Formula; System; Functional; Remark; log10 of the reverse rate constant in s⁻¹ at 300 °C, per site at unit coverages
elementary step NH3* + F* → NH2* + HF* on Ir(111); -; harmonic transition-state theory on rev-vdW-DF2; this method missed its lab check on barriers; 8.6
dissociation of adsorbed N2 into 2 adsorbed N atoms on Rh(111) at an O precoverage of 9.9 nm⁻²; in-plane cell area 1.01 nm²; harmonic transition-state theory on r2SCAN+rVV10//rev-vdW-DF2; "the same calculation in rev-vdW-DF2 missed its lab check on clean surfaces' barriers; the layer rearranges into a higher form than its reference, and a lower one may exist; the barrier may be too high, as the path starts above the reactants' lowest state; the search may have missed a lower arrangement of the layer; the slab's lower magnetic state isn't used"; 0.5
the reaction BN* → B* + N* on Al-terminated Al3Ti(110); -; harmonic transition-state theory on optB88-vdW//rev-vdW-DF2; "the same calculation in rev-vdW-DF2 missed its lab check on barriers; the surface itself rearranges"; 8.8
RuF4* dissociation into RuF3* and F* on Al-terminated RuAl(100) with 7.4 preadsorbed C atoms per nm²; in-plane cell area 1.07 nm²; harmonic transition-state theory on optB88-vdW//rev-vdW-DF2; "the same calculation in rev-vdW-DF2 missed its lab check on clean surfaces' barriers; the surface itself rearranges; the layer rearranges into a lower form than its reference; the layer has a lower arrangement that the search missed; the search may have missed a lower arrangement of the layer; may be too fast, as any rise to the separated fragments isn't counted; further bonds break past the saddle"; 8.1
HI* + O* → OH* + I* on Cu(111); -; harmonic transition-state theory on r2SCAN+rVV10//rev-vdW-DF2; "the same calculation in rev-vdW-DF2 missed its lab check on barriers; probably too high; no saddle, as the path falls straight to the products"; -6.4
reaction Al(CH3CH(CH2)CH3)(acac)* → Al(CH3CH(CH2)CH3)* + acac* on Al-terminated θ-CuAl2(001); acac: acetylacetonate; harmonic transition-state theory on r2SCAN+rVV10//rev-vdW-DF2; "the same calculation in rev-vdW-DF2 missed its lab check on barriers; the surface itself rearranges; DFT didn't follow the whole path"; 8.5
surface reaction CH3O* → CH3* + O* on the Si-terminated PtSi(011) surface (axes b < a < c); -; harmonic transition-state theory on RPBE//rev-vdW-DF2; the surface itself rearranges; -10.7
the reaction NH3* + I* → NH2* + HI* on Si-terminated TiSi(210) (axes b < c < a); -; harmonic transition-state theory on rev-vdW-DF2; this method missed its lab check on barriers; 11.0